First-principles data

At the DFT-r2SCAN level, La₂Cu₃AuAs₄ in P4̄m2 shows a quadrupole coupling size (Au) of 38.6 MHz and a highest NQR line (Au) of 19.3 MHz.
According to DFT-r2SCAN, VIrSi in Pnma has a quadrupole coupling size (Ir) of 144 MHz and a highest NQR line (Ir) of 78.4 MHz.
According to DFT-r2SCAN, Ca₂MgSi₂ in P4/mbm has a quadrupole coupling size (Mg) of 6.97 MHz and a highest NQR line (Mg) of 2.09 MHz.
According to DFT-r2SCAN, MgAuF6 in R-3 has a quadrupole coupling size (Au) of 393 MHz and a highest NQR line (Au) of 197 MHz.
At the DFT-r2SCAN level, K₂OsO₂(OH)₄ in I4/mmm shows a quadrupole coupling size (Os) of 527 MHz and a highest NQR line (Os) of 264 MHz.
At the r2SCAN+rVV10 level, KHgICl₂ in P2₁/m shows a quadrupole coupling size (Hg) of 291 MHz and a highest NQR line (Hg) of 158 MHz.
According to DFT-r2SCAN, Rb₂IrTe₃O₁₂ in C2/m has a quadrupole coupling size (Ir) of 512 MHz and a highest NQR line (Ir) of 259 MHz.
At the DFT-r2SCAN level, Zr₂AuZn₂ in P4/mbm shows a quadrupole coupling size (Au) of 212 MHz and a highest NQR line (Au) of 106 MHz.
According to DFT-r2SCAN, BaAuGe in P6₃/mmc has a quadrupole coupling size (Au) of 407 MHz and a highest NQR line (Au) of 203 MHz.
According to r2SCAN+rVV10, RbHgRhCl₆ in P312 has a quadrupole coupling size (Hg) of 82.1 MHz and a highest NQR line (Hg) of 41.0 MHz.
At the DFT-r2SCAN level, Mg₃Ir₂PdIn₃ in P6̄2m shows a quadrupole coupling size (Ir) of 66.3 MHz and a highest NQR line (Ir) of 33.1 MHz.
According to DFT-r2SCAN, Zr₂Au in I4/mmm has a quadrupole coupling size (Au) of 292 MHz and a highest NQR line (Au) of 146 MHz.